ordered BeTe0.5Se0.5 [I-42d] by an optimally tuned hybrid (PBE-based) -> tuned fraction of short-range exact exchange 36.0 %, spread of the Wannier function used for tuning 2.91 Å²